We ran r2SCAN on a Zn atom (neighbours O at 1.84 and 1.86 Å; nearest metal Ga at 2.56 Å; 1.8 Å from the defect) at an O vacancy (charge +1; the missing O was bonded to 2 Ga and 2 Zn; nearest metals Zn at 1.8 Å, Ga at 2.1 Å, Ga at 2.4 Å, Zn at 2.6 Å and Ga at 3.1 Å) in reduced-density amorphous InGaZnO4 (ρ = 5.53 g cm⁻³) (remark: not checked against measurements; a learned potential made the glass; the isotropic part lacks core polarization; this form is never the stable one in HSE06) and found that its ⁶⁷Zn isotropic hf coupling is 182 MHz, its principal ⁶⁷Zn HFCC (smallest in magnitude) is 165 MHz, its intermediate-magnitude ⁶⁷Zn A-tensor principal component is 177 MHz and its largest-magnitude ⁶⁷Zn A-tensor principal component is 204 MHz. When a Zn atom (neighbours O at 1.89, 1.94 and 1.97 Å; nearest metal Zn at 3.00 Å; 2.28 Å from the defect) at an O vacancy (charge +1; the missing O was bonded to 1 In and 3 Zn; nearest metals Zn at 2.0 Å, In at 2.0 Å, Zn at 2.3 Å, Zn at 2.4 Å and Zn at 3.6 Å) in amorphous In-Zn oxide (In:Zn = 1:5) is calculated with r2SCAN (remark: not checked against measurements; a learned potential made the glass; the isotropic part lacks core polarization; this form is never the stable one in HSE06), the ⁶⁷Zn isotropic hf coupling is 23.8 MHz, the principal ⁶⁷Zn HFCC (smallest in magnitude) is 20.8 MHz, the intermediate-magnitude ⁶⁷Zn A-tensor principal component is 21.7 MHz and the largest-magnitude ⁶⁷Zn A-tensor principal component is 28.9 MHz. When a Zn atom (neighbours O at 2.02, 2.06, 2.11 and 2.16 Å; H at 1.76 Å; nearest metal In at 2.98 Å; 1.76 Å from the defect) at an O vacancy holding two H (charge +1; as two H on metals; the missing O was bonded to 1 In and 3 Zn; nearest metals Zn at 1.8 Å, Zn at 2.1 Å, In at 2.1 Å, Zn at 2.6 Å and Zn at 3.5 Å) in amorphous In-Ga-Zn oxide (In:Ga:Zn = 1:1:2) is calculated with HSE06 on r²SCAN geometries (remark: a learned potential made the glass; the isotropic part lacks core polarization; this form is never the stable one in HSE06), the ⁶⁷Zn isotropic hf coupling is 8.4 MHz, the principal ⁶⁷Zn HFCC (smallest in magnitude) is 1.0 MHz, the intermediate-magnitude ⁶⁷Zn A-tensor principal component is 4.6 MHz and the largest-magnitude ⁶⁷Zn A-tensor principal component is 19.7 MHz. We ran HSE06 on r²SCAN geometries on a Zn atom (neighbours O at 1.92, 1.99, 2.02 and 2.19 Å; nearest metal Zn at 2.88 Å; 1.98 Å from the defect) at an O vacancy (charge +1; the missing O was bonded to 2 In and 2 Zn; nearest metals Zn at 1.9 Å, Zn at 2.0 Å, In at 2.4 Å, In at 2.5 Å and Ga at 3.3 Å) in a-InGaZnO (In:Ga:Zn = 2:1:1) (remark: not checked against measurements; a learned potential made the glass; it may ionize in a larger cell; the isotropic part lacks core polarization; this form is never the stable one in HSE06) and found that its ⁶⁷Zn isotropic hf coupling is 73.2 MHz, its principal ⁶⁷Zn HFCC (smallest in magnitude) is 69.5 MHz, its intermediate-magnitude ⁶⁷Zn A-tensor principal component is 71.1 MHz and its largest-magnitude ⁶⁷Zn A-tensor principal component is 79.0 MHz. When a Zn atom (neighbours O at 1.91, 1.92, 2.01 and 2.02 Å; nearest metal Ga at 2.94 Å; 3.72 Å from the defect) at an O vacancy holding one H (charge 0; as H on metal; the missing O was bonded to 2 Ga and 2 Zn; nearest metals Ga at 1.8 Å, Ga at 1.8 Å, Zn at 2.3 Å, Zn at 2.3 Å and Zn at 3.5 Å) in amorphous Ga-Zn mixed oxide with a molar Ga-to-Zn ratio of 1:1 is calculated with LAK on r²SCAN geometries (remark: not checked against measurements; a learned potential made the glass; the isotropic part lacks core polarization; this form is never the stable one in HSE06), the ⁶⁷Zn isotropic hf coupling is 14.5 MHz, the principal ⁶⁷Zn HFCC (smallest in magnitude) is 13.4 MHz, the intermediate-magnitude ⁶⁷Zn A-tensor principal component is 13.9 MHz and the largest-magnitude ⁶⁷Zn A-tensor principal component is 16.2 MHz. We ran HSE06 on r²SCAN geometries on a Zn atom (neighbours O at 1.97, 1.98, 2.01 and 2.02 Å; nearest metal Zn at 3.03 Å; 2.3 Å from the defect) at an O vacancy holding two H (charge +1; as two H on metals; the missing O was bonded to 2 Ga and 1 Zn; nearest metals Ga at 1.7 Å, Zn at 1.8 Å, Ga at 2.9 Å, Zn at 3.5 Å and Zn at 3.5 Å) in amorphous Ga-Zn mixed oxide with a molar Ga-to-Zn ratio of 1:5 (remark: a learned potential made the glass; the isotropic part lacks core polarization; this form is never the stable one in HSE06) and found that its ⁶⁷Zn isotropic hf coupling is -15.8 MHz, its principal ⁶⁷Zn HFCC (smallest in magnitude) is -13.8 MHz, its intermediate-magnitude ⁶⁷Zn A-tensor principal component is -16.4 MHz and its largest-magnitude ⁶⁷Zn A-tensor principal component is -17.2 MHz. We ran r2SCAN on a Zn atom (neighbours O at 1.95, 2.07 and 2.17 Å; H at 1.65 Å; nearest metal Zn at 2.80 Å; 1.65 Å from the defect) at an O vacancy holding one H (charge 0; as H on metal; the missing O was bonded to 1 In and 3 Zn; nearest metals Zn at 1.9 Å, Zn at 2.0 Å, In at 2.2 Å, Zn at 2.2 Å and Zn at 3.1 Å) in amorphous In-Ga-Zn oxide (In:Ga:Zn = 5:1:6) (remark: not checked against measurements; a learned potential made the glass; it may ionize in a larger cell; the isotropic part lacks core polarization; this form is never the stable one in HSE06) and found that its ⁶⁷Zn isotropic hf coupling is 104 MHz, its principal ⁶⁷Zn HFCC (smallest in magnitude) is 97.0 MHz, its intermediate-magnitude ⁶⁷Zn A-tensor principal component is 98.0 MHz and its largest-magnitude ⁶⁷Zn A-tensor principal component is 118 MHz. When a Zn atom (neighbours O at 1.90, 1.92 and 1.94 Å; nearest metal In at 2.64 Å; 3.81 Å from the defect) at an O vacancy (charge +1; the missing O was bonded to 3 In and 1 Zn; nearest metals In at 2.3 Å, In at 2.4 Å, Zn at 2.5 Å, In at 2.8 Å and Ga at 3.0 Å) in amorphous In-Ga-Zn oxide (In:Ga:Zn = 2:1:3) is calculated with r2SCAN (remark: not checked against measurements; a learned potential made the glass; the isotropic part lacks core polarization; this form is never the stable one in HSE06), the ⁶⁷Zn isotropic hf coupling is 21.5 MHz, the principal ⁶⁷Zn HFCC (smallest in magnitude) is 8.0 MHz, the intermediate-magnitude ⁶⁷Zn A-tensor principal component is 15.0 MHz and the largest-magnitude ⁶⁷Zn A-tensor principal component is 41.5 MHz. When a Zn atom (neighbours O at 1.91, 2.00, 2.03 and 2.43 Å; H at 1.81 Å; nearest metal Ga at 2.98 Å; 1.81 Å from the defect) at interstitial H (charge 0; as H on metal; nearest metals Zn at 1.8 Å, Zn at 2.3 Å, Zn at 2.3 Å, Ga at 2.3 Å and Ga at 2.5 Å) in amorphous In-Ga-Zn oxide (In:Ga:Zn = 4:1:1) is calculated with LAK on r²SCAN geometries (remark: a learned potential made the glass; the structure isn't a minimum in HSE06; the isotropic part lacks core polarization; this form is never the stable one in HSE06), the ⁶⁷Zn isotropic hf coupling is 22.3 MHz, the principal ⁶⁷Zn HFCC (smallest in magnitude) is 11.9 MHz, the intermediate-magnitude ⁶⁷Zn A-tensor principal component is 14.1 MHz and the largest-magnitude ⁶⁷Zn A-tensor principal component is 40.7 MHz. When a Zn atom (neighbours O at 1.94, 1.95 and 1.95 Å; nearest metal Zn at 2.74 Å; 2.08 Å from the defect) at an O vacancy (charge +1; the missing O was bonded to 4 Zn; nearest metals Zn at 2.0 Å, Zn at 2.1 Å, Zn at 2.2 Å, Zn at 3.2 Å and Zn at 3.3 Å) in amorphous In-Ga-Zn oxide (In:Ga:Zn = 1:1:4) is calculated with LAK on r²SCAN geometries (remark: not checked against measurements; a learned potential made the glass; the isotropic part lacks core polarization; this form is never the stable one in HSE06), the ⁶⁷Zn isotropic hf coupling is 162 MHz, the principal ⁶⁷Zn HFCC (smallest in magnitude) is 151 MHz, the intermediate-magnitude ⁶⁷Zn A-tensor principal component is 154 MHz and the largest-magnitude ⁶⁷Zn A-tensor principal component is 181 MHz. When a Zn atom (neighbours O at 1.91, 1.97, 2.06, 2.10 and 2.47 Å; nearest metal Zn at 2.91 Å; 3.53 Å from the defect) at interstitial H (charge 0; as H on metal; nearest metals Zn at 1.9 Å, Zn at 1.9 Å, Zn at 2.8 Å, Ga at 2.9 Å and Ga at 3.4 Å) in amorphous Ga-Zn mixed oxide with a molar Ga-to-Zn ratio of 1:2 is calculated with r2SCAN (remark: a learned potential made the glass; the structure isn't a minimum in HSE06; the isotropic part lacks core polarization; this form is never the stable one in HSE06), the ⁶⁷Zn isotropic hf coupling is -3.3 MHz, the principal ⁶⁷Zn HFCC (smallest in magnitude) is -1.9 MHz, the intermediate-magnitude ⁶⁷Zn A-tensor principal component is -3.6 MHz and the largest-magnitude ⁶⁷Zn A-tensor principal component is -4.2 MHz. When a Zn atom (neighbours O at 1.90, 1.99, 2.03 and 2.09 Å; nearest metal Ga at 3.03 Å; 4.69 Å from the defect) at an O vacancy holding one H (charge 0; as H on metal; the missing O was bonded to 1 In, 1 Ga and 1 Zn; nearest metals Zn at 1.9 Å, In at 2.2 Å, Ga at 2.9 Å, Zn at 3.3 Å and Zn at 3.7 Å) in a-InGaZnO (In:Ga:Zn = 1:3:2) is calculated with r2SCAN (remark: not checked against measurements; a learned potential made the glass; the isotropic part lacks core polarization; this form is never the stable one in HSE06), the ⁶⁷Zn isotropic hf coupling is 14.4 MHz, the principal ⁶⁷Zn HFCC (smallest in magnitude) is 13.4 MHz, the intermediate-magnitude ⁶⁷Zn A-tensor principal component is 13.8 MHz and the largest-magnitude ⁶⁷Zn A-tensor principal component is 15.9 MHz. When a Zn atom (neighbours O at 1.87, 1.95 and 1.96 Å; nearest metal Ga at 2.98 Å; 1.88 Å from the defect) at an O vacancy (charge +1; the missing O was bonded to 2 Ga and 1 Zn; nearest metals Ga at 1.9 Å, Zn at 1.9 Å, Ga at 1.9 Å, Ga at 3.1 Å and Ga at 3.3 Å) in a-InGaZnO (In:Ga:Zn = 1:2:1) is calculated with HSE06 on r²SCAN geometries (remark: not checked against measurements; a learned potential made the glass; the structure isn't a minimum in HSE06; the isotropic part lacks core polarization; this form is never the stable one in HSE06), the ⁶⁷Zn isotropic hf coupling is 38.3 MHz, the principal ⁶⁷Zn HFCC (smallest in magnitude) is 31.6 MHz, the intermediate-magnitude ⁶⁷Zn A-tensor principal component is 33.5 MHz and the largest-magnitude ⁶⁷Zn A-tensor principal component is 49.7 MHz. We ran HSE06 on r²SCAN geometries on a Zn atom (neighbours O at 1.92, 1.97, 2.03, 2.10 and 2.37 Å; nearest metal Zn at 3.00 Å; 4.25 Å from the defect) at an O vacancy holding two H (charge +1; as unbonded H and H on metal; the missing O was bonded to 3 Ga; nearest metals Ga at 1.7 Å, Ga at 2.1 Å, Ga at 2.5 Å, Ga at 3.0 Å and Ga at 3.4 Å) in amorphous Ga-Zn oxide (Ga:Zn = 5:1) (remark: a learned potential made the glass; the isotropic part lacks core polarization; this form is never the stable one in HSE06) and found that its ⁶⁷Zn isotropic hf coupling is 4.7 MHz, its principal ⁶⁷Zn HFCC (smallest in magnitude) is 4.2 MHz, its intermediate-magnitude ⁶⁷Zn A-tensor principal component is 4.4 MHz and its largest-magnitude ⁶⁷Zn A-tensor principal component is 5.5 MHz. When a Zn atom (neighbours O at 1.89, 1.93 and 2.03 Å; H at 1.66 Å; nearest metal Zn at 2.90 Å; 1.66 Å from the defect) at interstitial H (charge 0; as H on metal; nearest metals Zn at 1.7 Å, Zn at 1.8 Å, Zn at 2.5 Å, Zn at 3.1 Å and In at 3.3 Å) in amorphous In-Zn mixed oxide with a molar In-to-Zn ratio of 1:2 is calculated with LAK on r²SCAN geometries (remark: a learned potential made the glass; the structure isn't a minimum in HSE06; the isotropic part lacks core polarization; this form is never the stable one in HSE06), the ⁶⁷Zn isotropic hf coupling is -7.3 MHz, the principal ⁶⁷Zn HFCC (smallest in magnitude) is 4.3 MHz, the intermediate-magnitude ⁶⁷Zn A-tensor principal component is -9.0 MHz and the largest-magnitude ⁶⁷Zn A-tensor principal component is -17.3 MHz. When a Zn atom (neighbours O at 1.93, 1.97 and 2.01 Å; nearest metal Zn at 2.78 Å; 1.67 Å from the defect) with the most spin in its sphere at an O vacancy (charge +1; the missing O was bonded to 1 In and 2 Zn; nearest metals Zn at 1.7 Å, Zn at 1.9 Å, In at 2.1 Å, Zn at 3.4 Å and Zn at 3.5 Å) in amorphous In-Zn mixed oxide with a molar In-to-Zn ratio of 1:1 is calculated with HSE06 on r²SCAN geometries (remark: not checked against measurements; a learned potential made the glass; the isotropic part lacks core polarization; this form is never the stable one in HSE06), the ⁶⁷Zn isotropic hf coupling is 233 MHz, the principal ⁶⁷Zn HFCC (smallest in magnitude) is 223 MHz, the intermediate-magnitude ⁶⁷Zn A-tensor principal component is 225 MHz and the largest-magnitude ⁶⁷Zn A-tensor principal component is 253 MHz. We ran r2SCAN on a Zn atom (neighbours O at 1.97, 2.02, 2.07 and 2.08 Å; H at 1.70 Å; nearest metal Zn at 2.76 Å; 1.7 Å from the defect) at an O vacancy holding two H (charge +1; as two H on metals; the missing O was bonded to 3 In; nearest metals In at 2.1 Å, In at 2.1 Å, In at 2.2 Å, Zn at 3.3 Å and Zn at 3.4 Å) in amorphous In-Zn mixed oxide with a molar In-to-Zn ratio of 5:1 (remark: a learned potential made the glass; the structure isn't a minimum in HSE06; the isotropic part lacks core polarization; this form is never the stable one in HSE06) and found that its ⁶⁷Zn isotropic hf coupling is -57.1 MHz, its principal ⁶⁷Zn HFCC (smallest in magnitude) is -46.1 MHz, its intermediate-magnitude ⁶⁷Zn A-tensor principal component is -49.7 MHz and its largest-magnitude ⁶⁷Zn A-tensor principal component is -75.5 MHz. We ran LAK on r²SCAN geometries on a Zn atom (neighbours O at 1.97, 2.00, 2.05, 2.08 and 2.15 Å; nearest metal Zn at 2.78 Å; 4.03 Å from the defect) at interstitial H (charge 0; as H on metal; nearest metals Zn at 1.7 Å, Zn at 1.7 Å, Zn at 2.6 Å, Zn at 3.3 Å and Ga at 3.4 Å) in a-InGaZnO (In:Ga:Zn = 1:3:6) (remark: a learned potential made the glass; the structure isn't a minimum in HSE06; the isotropic part lacks core polarization; this form is never the stable one in HSE06) and found that its ⁶⁷Zn isotropic hf coupling is -17.1 MHz, its principal ⁶⁷Zn HFCC (smallest in magnitude) is -15.4 MHz, its intermediate-magnitude ⁶⁷Zn A-tensor principal component is -15.8 MHz and its largest-magnitude ⁶⁷Zn A-tensor principal component is -20.2 MHz. When a Zn atom (neighbours O at 1.91, 1.94 and 2.04 Å; nearest metal In at 2.79 Å; 1.73 Å from the defect) at an O vacancy (charge +1; the missing O was bonded to 2 In and 2 Zn; nearest metals Zn at 1.7 Å, In at 2.1 Å, Zn at 2.3 Å, In at 2.4 Å and In at 3.8 Å) in a-InGaZnO (In:Ga:Zn = 3:1:1) is calculated with HSE06 on r²SCAN geometries (remark: not checked against measurements; a learned potential made the glass; it may ionize in a larger cell; the isotropic part lacks core polarization; this form is never the stable one in HSE06), the ⁶⁷Zn isotropic hf coupling is 171 MHz, the principal ⁶⁷Zn HFCC (smallest in magnitude) is 160 MHz, the intermediate-magnitude ⁶⁷Zn A-tensor principal component is 163 MHz and the largest-magnitude ⁶⁷Zn A-tensor principal component is 189 MHz. When a Zn atom (neighbours O at 1.92, 2.00, 2.01 and 2.05 Å; nearest metal Ga at 2.99 Å; 2.05 Å from the defect) at an O vacancy holding one H (charge 0; as H on metal; the missing O was bonded to 1 Ga and 3 Zn; nearest metals Zn at 1.7 Å, Ga at 1.8 Å, Zn at 2.0 Å, In at 3.2 Å and Ga at 3.5 Å) in a-InGaZnO (In:Ga:Zn = 3:2:1) is calculated with LAK on r²SCAN geometries (remark: not checked against measurements; a learned potential made the glass; the isotropic part lacks core polarization; this form is never the stable one in HSE06), the ⁶⁷Zn isotropic hf coupling is -10.4 MHz, the principal ⁶⁷Zn HFCC (smallest in magnitude) is -9.5 MHz, the intermediate-magnitude ⁶⁷Zn A-tensor principal component is -9.8 MHz and the largest-magnitude ⁶⁷Zn A-tensor principal component is -11.8 MHz. We ran LAK on r²SCAN geometries on a Zn atom (neighbours O at 1.92, 1.95 and 2.03 Å; nearest metal Zn at 2.98 Å; 1.91 Å from the defect) at an O vacancy (charge +1; the missing O was bonded to 2 Ga and 1 Zn; nearest metals Zn at 1.9 Å, Ga at 1.9 Å, Ga at 2.5 Å, Ga at 3.1 Å and Ga at 3.2 Å) in amorphous Ga-Zn mixed oxide with a molar Ga-to-Zn ratio of 2:1 (remark: not checked against measurements; a learned potential made the glass; the isotropic part lacks core polarization; this form is never the stable one in HSE06) and found that its ⁶⁷Zn isotropic hf coupling is 117 MHz, its principal ⁶⁷Zn HFCC (smallest in magnitude) is 108 MHz, its intermediate-magnitude ⁶⁷Zn A-tensor principal component is 112 MHz and its largest-magnitude ⁶⁷Zn A-tensor principal component is 130 MHz.